Simulation summary

At the r²SCAN+rVV10 level, a substrate-free Hf0.5Zr0.5O2 film 6 cation layers thick, cut parallel to the (010) plane of the monoclinic P21/c crystal (alternating Hf and Zr planes, +3% biaxial strain, clean surfaces) (remark: not checked against measurements) shows a mean bond length of O bound to 2 cations (at the face with the lower vacuum level) of 2.00 Å, a mean Bader charge of O bound to 2 cations (at the face with the lower vacuum level) of -1.24 e, a mean bond length of O bound to 4 cations (at the face with the lower vacuum level) of 2.28 Å and a mean Bader charge of O bound to 4 cations (at the face with the lower vacuum level) of -1.38 e. At the a collision-limit estimate on ωB97M-V//PBE0-D3(BJ) level, the gas-phase reaction Cu(dmae)2 → Cu(dmae) + dmae (dmae: 2-dimethylaminoethoxo) (remark: not checked against measurements) shows a log10 of an upper bound on the high-pressure rate constant in s⁻¹ (200 °C) of -17.6, a log10 of an upper bound on the high-pressure rate constant in s⁻¹ (300 °C) of -10.8 and a log10 of an upper bound on the high-pressure rate constant in s⁻¹ (400 °C) of -6.0. According to ωB97M-V//ωB97X-D3(BJ), gaseous InBr3(NHMe2) (name: tribromo(dimethylamine)indium) has a Br 4p share of the orbital emptied by vertical ionization of 99 % and a root-mean-square radius of the orbital emptied by vertical ionization of 1.9 Å. According to r²SCAN+rVV10, SiH2Cl2 on a distorted clean cubic TaN(100) surface (molecular adsorption, coverage 0.65 nm⁻²) (remark: the thin slab distorts; the surface is metastable, as it has a lower form; at best metastable, as a reacted form is lower in r2SCAN+rVV10) has a net Bader charge on the adsorbate of 0.04 e and a work function change on adsorption of 0.22 eV. According to PBE0-D3(BJ)//ωB97X-D3(BJ), gaseous ZnMe(hfac) (name: (hexafluoroacetylacetonato)(methyl)zinc) (remark: not checked against measurements) has a vertical ionization energy of 9.92 eV, an adiabatic ionization energy of 9.49 eV, a vertical electron affinity of 1.32 eV, an adiabatic electron affinity of 1.82 eV and an anion vertical detachment energy of 2.27 eV. According to r²SCAN+rVV10, AlN in the flat-layer P6_3/mmc-type hexagonal structure (planarity imposed), 16.7% of cation sites occupied by La (on a wurtzite-phase (0001) template at +1% epitaxial strain, single quasirandom Al40La8N48 supercell) has a volume per cation site of 23.29 Å³, a c/a ratio of 1.528 and a mean in-plane stress (positive if tensile) of -11.6 GPa. At the RPBE on rescaled r²SCAN geometries level, the C-H pair (interstitial C and interstitial H) in Ir (Fm-3m) (108-site supercell, 4.70 Å apart, sharing no host neighbours, C beside 6 Ir, H beside 6 Ir) (remark: not checked against measurements) shows a binding energy (positive if they attract) of -0.018 eV. At the r2SCAN level, Sn-doped Pbcn HfO2 (6.25 cat.% Sn) (fully relaxed, single Hf30Sn2O64 SQS) (remark: not checked against measurements) shows an energy relative to the polar Pca21 phase of -2.3 meV per formula unit. According to r²SCAN+rVV10, C2H6 adsorbed on α-cristobalite SiO2(101) with 2.4 OSiMe3 and 2.4 OH per nm² (coverage 0.61 per nm², intact) (remark: one of several forms of this termination) has a deformation energy of the surface of 0.01 eV, a deformation energy of the adsorbate of 0.00 eV, an interaction energy of the deformed adsorbate and surface of -0.32 eV and a nonlocal dispersion term of the adsorption energy of -0.22 eV. According to PBE0-D3(BJ)/SMD//B3LYP-D4, the wet-etch step in which HF in water breaks the Ge-Sn bond of the GeSn cluster model Ge(OH)3-SnH3 (with 3 extra explicit water molecules and 1 M etchant, via an associative route) (remark: this method missed its lab check) has a Gibbs energy barrier at 25 °C (largest rise from the reactants or any minimum reached first) of 127.4 kJ/mol and a log10 of the Eyring rate per bond in s⁻¹ (25 °C, 1 mol/L of etchant) of -9.5. According to PBEsol on r²SCAN geometries, C on Si's site at the extrinsic stacking fault on (111) in Si (Fd-3m) (charge 0) (remark: not checked against measurements) has a segregation energy (on the site nearest the fault plane, negative if bound) of 0.019 eV and a segregation energy (on the lowest site near the fault, negative if bound) of 0.000 eV. According to HSE06 at r²SCAN's lattice, interstitial B in monoclinic HfO2 (P21/c) (charge -1, C1 symmetry, local vibrational mode: the only one, mainly a stretch of O-B) (remark: its lab check passed, but had no case like this) has a harmonic wavenumber of 1103 cm-1. At the HSE06 level, a-Al2O3/a-In3GaZn2O8 interface with a nearby oxygen vacancy (4-coordinated site (all In) in amorphous In3GaZn2O8, 6.7 Å away from interface 2) (remark: one site in one model; one charge is only metastable; the glass itself may hold the carrier; the defect moves or rebonds away from this site; not converged with the cell's size; a lower structure may be missing; this method missed its lab check) shows a transition level above valence band of amorphous In3GaZn2O8 (+2/0) of 2.86 eV, a transition level below conduction band of amorphous In3GaZn2O8 (+2/0) of -0.60 eV, a transition level above valence band of amorphous Al2O3 (+2/0) of 3.33 eV and a transition level below conduction band of amorphous Al2O3 (+2/0) of 2.11 eV. At the HSE06 on r²SCAN geometries level, an In atom (with a share of the trapped electrons; neighbours O at 2.10, 2.14 and 2.21 Å; nearest metal Zn at 2.63 Å; 4.96 Å from the defect) at interstitial H (charge -1; as a hydroxyl; nearest metals Zn at 2.4 Å, In at 2.7 Å, Ga at 3.0 Å, Zn at 3.4 Å and Zn at 4.0 Å) in InGaZnO4 in a low-density amorphous state at 4.75 g/cm³ (remark: such values missed their lab check, which had only other elements; a learned potential made the glass; metals trap two of the electrons, and in HSE06 such forms are almost never as stable as charge +1; includes a lasting rearrangement of the glass) shows a quadrupole coupling C_Q of ¹¹⁵In of -350 MHz and a field-gradient asymmetry η of 0.23. According to r²SCAN + T-matrix and Boltzmann transport, Si on In's site in bixbyite In2O3 (Ia-3) (S6-symmetric In site, charge +1, no free-carrier scattering) (remark: this method missed its lab check on dopants that give free carriers; the defect's scattering is probably a little low) has a lattice thermal conductivity at 300 K (1e17 defects/cm³) of 13.4 W/(m K), a lattice thermal conductivity at 300 K (1e18 defects/cm³) of 13.4 W/(m K), a lattice thermal conductivity at 300 K (1e19 defects/cm³) of 13.3 W/(m K), a lattice thermal conductivity at 300 K (1e20 defects/cm³) of 12.3 W/(m K) and a lattice thermal conductivity at 300 K (1e21 defects/cm³) of 8.71 W/(m K). According to scalar-relativistic LDA, a neutral Ge atom interacting with a neutral Nb atom in vacuum (vs. Ecm, classical scattering on the repulsive part of V(r), lowest state found) (remark: not checked against measurements) has a momentum-transfer cross section (at 100 eV) of 4.30 Å², a momentum-transfer cross section (at 300 eV) of 2.68 Å², a momentum-transfer cross section (at 1000 eV) of 1.45 Å² and a momentum-transfer cross section (at 3000 eV) of 0.781 Å².